DFT results

Crystal & Symmetry & Case & Theory & Nearest-neighbor distance averaged over all atoms [Å] & Minimum first-shell coordination distance d_min of Al [Å] & First-shell Al bond distance (max.) [Å] \\
\hline
delafossite CuAlO2 & R-3m, #166 & -3% biaxial strain in the (0001) plane, other dimensions held & PBEsol & 1.850 & 1.873 & 1.873 \\